Simulation summary

DD-PBE0 gives one Cl atom replacing one O atom in a-InGaZnO4 at a reduced density of 5.24 g/cm³ (O site originally coordinated by Ga (1.82 Å) and two In (2.15 and 2.19 Å)) (remark: a learned potential made the glass; not checked against measurements; one site in one model) an energy of reaction of ½Cl2 with the oxygen vacancy of charge 0 to give a filled site of charge +1 (Fermi level at the bottom of the conduction band, negative if energetically favourable) of -2.09 eV and an energy of reaction of ½Cl2 with the oxygen vacancy of charge +2 to give a filled site of charge +1 (Fermi level at the bottom of the conduction band, negative if energetically favourable) of -3.96 eV.
DFT-r2SCAN predicts that an In atom (bonded to 5 O; 3.84 Å from the defect) at an O vacancy (charge +2; the missing O was bonded to 2 In, 1 Ga and 1 Zn; nearest metals Zn at 2.1 Å, In at 2.5 Å, In at 2.5 Å, Ga at 2.7 Å and In at 3.5 Å) in non-crystalline In–Ga–Zn oxide with [In]:[Ga]:[Zn] = 3:1:1 (remark: not checked against measurements; a learned potential made the glass; includes a lasting rearrangement of the glass; without the cell's charged background, about 0.2 eV higher per unit of positive charge; with the core hole its sign may differ) has an initial-state In 1s core-level binding energy shift relative to the In average in the defect-free film of 0.33 eV and an initial-state In 1s core-level binding energy shift relative to the same atom in the defect-free structure of 0.14 eV.
transition-state theory on r²SCAN+rVV10 predicts that the reaction MoCl5 → MoCl4* + Cl* on clean (100) surface of TiN (in-plane cell area 1.16 nm², pressure of the gas 10 Pa) (remark: this method missed its lab check on sticking probabilities) has an Arrhenius activation energy at 250 °C, relative to the adsorbed state of 0.94 eV, a log10 of the prefactor of the reaction from the adsorbed state in s⁻¹ at 250 °C of 12.8, a log10 of the surface reaction rate constant relative to the adsorbed state, k in s⁻¹, T = 250 °C of 3.7, a log10 of the backward rate constant (s⁻¹) at 250 °C of 1.5 and a log10(forward TOF / s⁻¹) at 250 °C, without the back reaction of 3.6.
rev-vdW-DF2 gives an ordered monolayer of the phosphonic acid C6H7O3P (R-PO(OH)2 → RPO3H* + ½ H2, R = phenyl) on bare Cu(100) (remark: not checked against measurements; a small difference, which magnifies errors) a grafting energy per additional molecule between grafting densities of 3.94 and 4.51 nm⁻² (negative = favourable) of -1.5 eV.
optB86b-vdW on r²SCAN geometries predicts that interstitial W diffusion in hafnium(III) nitride (Fm-3m) (remark: not checked against measurements) has an E_m (3D) of 1.73 eV and a formation energy of the highest transition state for W migration, referenced to bulk W of 13.15 eV.
RPBE//rev-vdW-DF2 gives the reaction C2H4* → 2 CH2* on N-terminated ε-TaN(10-11) a reaction barrier measured from the adsorbed reactant of 1.67 eV and an apparent activation energy relative to the gas-phase reactant of 0.37 eV.
DFT-r2SCAN predicts that a freestanding [111]-oriented nanowire, 0.98 nm in diameter, of elemental tantalum (Im-3m) (12 atoms/cell) (remark: magnetic here, unlike the bulk, perhaps spuriously; functionals differ widely on its moments) has an electronic density of states at the Fermi energy, N(E_F) of 0.835 states/(eV atom).
transition-state theory on r²SCAN+rVV10 predicts that the reaction O-H* + Ru(tmm)(CO)3 → O-Ru(CO)3(tmm·H)* (Ru(tmm)(CO)3 = tricarbonyl(trimethylenemethane)ruthenium) at a full inhibitor layer of butyl(dimethylamino)dimethylsilane (bound by SiMe2(nBu)(NMe2) + H* → SiC6H15* + C2H7N; 0.7 per nm²) on methylated amorphous SiO2 with 2.8 × 10¹⁴ Si-CH3/cm² and 1.4 × 10¹⁴ OH/cm² (SiOCH model) (in-plane cell area 1.45 nm², pressure of the gas 10 Pa) (remark: not checked against measurements; a higher saddle may lie on the way; an unconfirmed saddle; one patch of a glass that a learned potential made; the slab may have a lower form; with estimated vibrations) has an Arrhenius activation energy at 250 °C, relative to the adsorbed state of 1.60 eV, a log10 of the prefactor of the reaction from the adsorbed state in s⁻¹ at 250 °C of 13.1, a log10 of the surface reaction rate constant relative to the adsorbed state, k in s⁻¹, T = 250 °C of -2.3, a log10 of the backward rate constant (s⁻¹) at 250 °C of 4.7 and a log10(forward TOF / s⁻¹) at 250 °C, without the back reaction of -10.6.
r²SCAN on r²SCAN+rVV10 geometries predicts that the reaction B-O + H2O → B-OH + H-O of one molecule with one B-O bond in BPSG with an atomic ratio B:P:Si = 3:2:14 (modeled as Si28B6P4O75) (one 1.36 Å bond screened for low product energy, nearest neighbours 3 O for the attacked B and 1 B plus 1 Si for the leaving O, whose bond angle is 149°) (remark: barely checked against measurements; the glass is a bond-switching model; probably about 0.2 eV too low, to judge by coupled cluster on molecules) has a TS energy (relative to the isolated molecule and bare glass) of 0.84 eV and an energy barrier relative to the most stable pre-reaction complex at the bond of 1.25 eV.
RPBE//rev-vdW-DF2 gives Mo(NH3)F6(ad) → Mo(NH2)F6(ad) + H(ad) on β-Mo2N(001) (Mo/N-terminated) (remark: this method puts whole depositions too far uphill) a reaction energy relative to isolated adsorbed species, without coadsorbate interactions of 0.46 eV.
r²SCAN + Boltzmann transport with a constant relaxation time predicts that fcc gold (relaxed using the r2SCAN functional) (remark: this method missed its lab check on Hall coefficients for a constant mean free path) has an initial slope dρ_H/dB of the ordinary Hall resistivity at 295 K (negative if electron-like) of -0.841 ×10⁻¹⁰ m³/C.
optB88-vdW//rev-vdW-DF2 predicts that the surface reaction CHCHCCHCHC_ads → CHCCHCHC_ads + CH_ads over Ni(111) (remark: the same calculation in rev-vdW-DF2 missed its lab check; the barrier may be too low, as DFT didn't follow the whole path) has a reaction barrier measured from the adsorbed reactant of 0.84 eV.
PBE0-D3(BJ)/SMD//B3LYP-D4 gives the aqueous reaction HF + Ti(OH)3(OSi(OH)3) → SiF(OH)3 + Ti(OH)4 (undissociated molecules at 1 mol/L in pure water, no explicit solvent) (remark: checked against only a few measurements; the continuum hydrates HF too weakly) a ΔG of reaction (25 °C) of -27.8 kJ/mol.
transition-state theory on HSE06-D3(BJ)//r²SCAN+rVV10 gives the reaction [C6H5S]* + HfCl4 → Cl* + [C6H5S]HfCl3 at a full inhibitor layer of benzenethiol (bound by PhSH + OH* → C6H5S* + H2O; 4.2 per nm²) on amorphous HfO2 with 6.7 OH per nm² (1.19 nm² cell, gas at 10 Pa) (remark: not checked against measurements; one patch of a glass that a learned potential made; other bonds change too; with estimated vibrations) an Arrhenius activation energy at 250 °C, relative to the adsorbed state of 0.67 eV, a log10 of the surface reaction rate constant relative to the adsorbed state, k in s⁻¹, T = 250 °C of 6.7 and a log10 of the reaction probability per impingement at T = 250 °C of -5.0.
DFT-PBEsol gives La/W co-substituted Pca2₁ ZrO2 (La on 6.25% of cation sites, W on 3.12% of cation sites) (cell and ions relaxed to zero stress, single Zr29La2WO64 SQS cell, single-domain state, 1 along the long axis, 3 along P measured from the fluorite phase) (remark: not checked against measurements) a stiffness coefficient C11 of 318 GPa, a stiffness coefficient C22 of 355 GPa, a stiffness coefficient C33 of 341 GPa, a stiffness coefficient C23 of 123 GPa, a stiffness coefficient C13 of 102 GPa and a stiffness coefficient C12 of 131 GPa.
ωB97X-D3(BJ) gives the entrance-channel complex for gas-phase formation of Ta(SiH2Cl)Cl4 from TaCl5 and SiH2 by insertion (singlet state) a scissile Ta–Cl bond distance of 2.49 angstrom, a Ta-Cl MBO (bond broken on reaction) of 0.60, a distance between the Ta and Si atoms that become bonded in the reaction of 3.14 angstrom, a Ta–Si Mayer BO (bond made in the reaction) of 0.25, a distance between the Si and Cl atoms that become bonded in the reaction of 2.29 angstrom and a Si–Cl Mayer BO (bond made in the reaction) of 0.68.